PET-OMat-S (machine-learned potential) gives Ag5PdSn2 (Pmm2) a cell volume per atom of 18.8 A^3/atom.

GGA-PBEsol gives LiCrPBr (P3m1) a cell volume per atom of 17.4 A^3/atom.